First-principles data

PBEsol predicts that Al5AsSb4 (I-4m2) has a direction-averaged hole mass m_h (harmonic mean) of 0.184 m0, a G_H of 30.45 GPa, a VRH Young's modulus of 77.48 GPa, a c11 of 103.3 GPa and a c12 of 24.70 GPa.

r2SCAN predicts that Sr3CaBr8 (I4/mmm) (+1.5% [001] uniaxial strain) has a theoretical energy gap of 4.64 eV.